Simulation summary

(001) tetragonal Sc2MgPd4Al surface (#123), terminated by a half-occupied layer of Pd, with ScAl beneath and, on the other side, terminated by a half-occupied layer of Pd, with ScMg beneath by r2SCAN => mean specific surface energy 1.69 J/m2, average isotropic surface stress (positive = tensile) 1.5 N/m